Calculated properties

Within DFT-HSE06, the C_O–F_O center in monoclinic HfO₂ [P2₁/c, No. 14] (charge 0, spin 1/2, on the O site with 4 Hf at a mean 2.20 Å and the O site with 3 Hf at a mean 2.08 Å, about C1 symmetry, nucleus: O with 4 Hf at 2.15 to 2.29 Å, 2.57 Å from the atom with the most spin) (remark: this charge is never the stable one) is found to have a ¹⁷O Fermi contact term of -27.5 MHz, an electron–nuclear dipolar coupling constant T for ¹⁷O (A∥ = A_iso + 2T) of -10.1 MHz, a ¹⁷O nuclear quadrupole coupling e²Qq/h of -1.00 MHz, a quadrupolar asymmetry parameter η_Q of 0.42, an atomic spin population (Voronoi partitioning) of 0.065 electrons and a local s-channel spin population (PAW-sphere projection) of 0.003 electrons. Within DFT-HSE06, the Si_Zn–V_Zn center in ZnO (charge +2, spin 1, about Cs symmetry, nucleus: O with 4 Zn at 1.95 to 1.98 Å, 3.03 Å from the atom with the most spin, mean of 2 alike) is found to have a ¹⁷O Fermi contact term of -1.89 MHz, an electron–nuclear dipolar coupling constant T for ¹⁷O (A∥ = A_iso + 2T) of -2.79 MHz, a ¹⁷O nuclear quadrupole coupling e²Qq/h of -0.59 MHz, a quadrupolar asymmetry parameter η_Q of 0.18, an atomic spin population (Voronoi partitioning) of 0.030 electrons and a local s-channel spin population (PAW-sphere projection) of 0.001 electrons. Within PBEsol on HSE06 geometries, the As_Si–P_Si center in alpha-quartz SiO₂ (charge -1, spin 1/2, about C1 symmetry, nucleus: O with 1 Si at 1.59 Å and 1 As at 1.82 Å, 1.82 Å from the atom with the most spin) (remark: this charge is never the stable one) is found to have a ¹⁷O Fermi contact term of -3.59 MHz, an electron–nuclear dipolar coupling constant T for ¹⁷O (A∥ = A_iso + 2T) of -7.14 MHz, a ¹⁷O nuclear quadrupole coupling e²Qq/h of -6.43 MHz and an atomic spin population (Voronoi partitioning) of 0.050 electrons. The As_O defect in alpha-Al₂O₃ [R3̄c, No. 167] (charge 0, spin 1/2, about C2 symmetry, nucleus: O with 4 Al at 1.88 to 1.98 Å, 2.77 Å from the atom with the most spin, mean of 2 alike) was studied in r2SCAN on HSE06 geometries (remark: in a test radical the isotropic part was over 25% off the all-electron value), where its ¹⁷O Fermi contact term equals -55.5 MHz and its electron–nuclear dipolar coupling constant T for ¹⁷O (A∥ = A_iso + 2T) equals -9.69 MHz. The Hᵢ defect in ordered Hf₀.₅Zr₀.₅O₂ [Pc, No. 7] (polar orthorhombic phase, Hf and Zr in alternate (001) planes, charge 0, spin 1/2, about C1 symmetry, nucleus: O with 2 Zr at 2.12 to 2.29 Å and 2 Hf at 2.13 to 2.20 Å, 2.29 Å from the atom with the most spin) was studied in DFT-HSE06 (remark: this charge is never the stable one), where its ¹⁷O Fermi contact term equals -4.74 MHz, its electron–nuclear dipolar coupling constant T for ¹⁷O (A∥ = A_iso + 2T) equals -3.06 MHz, its ¹⁷O nuclear quadrupole coupling e²Qq/h equals -1.25 MHz, its quadrupolar asymmetry parameter η_Q equals 0.62, its atomic spin population (Voronoi partitioning) equals 0.030 electrons and its spin-up minus spin-down p occupation in the atom's PAW sphere equals 0.007 electrons. Within PBEsol on HSE06 geometries, the Cr_Ga defect in ZnGaInO₄ [P2/m, No. 10] (Ga and Zn ordered in rows, charge +2, spin 1/2, about Cs symmetry, nucleus: O with 1 Cr at 1.63 Å and 2 Zn at 2.16 Å, 1.63 Å from the atom with the most spin) is found to have a ¹⁷O Fermi contact term of 2.89 MHz, an electron–nuclear dipolar coupling constant T for ¹⁷O (A∥ = A_iso + 2T) of 3.60 MHz, a ¹⁷O nuclear quadrupole coupling e²Qq/h of -1.34 MHz and an atomic spin population (Voronoi partitioning) of -0.053 electrons. The F_O–V_N center in sinoite (Si₂N₂O) (charge +1, spin 1/2, about C1 symmetry, nucleus: O with 2 Si at 1.61 to 1.63 Å, 1.61 Å from the atom with the most spin) was studied in DFT-HSE06 (remark: this charge is never the stable one), where its ¹⁷O Fermi contact term equals -21.7 MHz, its electron–nuclear dipolar coupling constant T for ¹⁷O (A∥ = A_iso + 2T) equals -6.31 MHz, its ¹⁷O nuclear quadrupole coupling e²Qq/h equals -5.26 MHz, its quadrupolar asymmetry parameter η_Q equals 0.16, its atomic spin population (Voronoi partitioning) equals 0.037 electrons and its local s-channel spin population (PAW-sphere projection) equals 0.003 electrons. The V_O–V_O center in zircon-type HfSiO₄ (charge -3, spin 1/2, about C1 symmetry, nucleus: O with 1 Si at 1.62 Å and 2 Hf at 2.09 to 2.26 Å, 2.26 Å from the atom with the most spin) was studied in DD-PBE0 on HSE06 geometries, where its ¹⁷O Fermi contact term equals -7.99 MHz, its electron–nuclear dipolar coupling constant T for ¹⁷O (A∥ = A_iso + 2T) equals -4.34 MHz, its ¹⁷O nuclear quadrupole coupling e²Qq/h equals -3.23 MHz and its atomic spin population (Voronoi partitioning) equals 0.045 electrons. Within PBEsol on HSE06 geometries, Ni on Ga's site in β-Ga2O3 [C2/m] (charge -1, spin 1, on the Ga site with 6 O at a mean 2.00 Å, about Cs symmetry, nucleus: O with 2 Ga at 1.80 to 1.90 Å and 1 Ni at 2.03 Å, 2.03 Å from the atom with the most spin, mean of 2 alike) is found to have a ¹⁷O Fermi contact term of -25.8 MHz, an electron–nuclear dipolar coupling constant T for ¹⁷O (A∥ = A_iso + 2T) of -6.19 MHz, a ¹⁷O nuclear quadrupole coupling e²Qq/h of 4.73 MHz and an atomic spin population (Voronoi partitioning) of 0.069 electrons.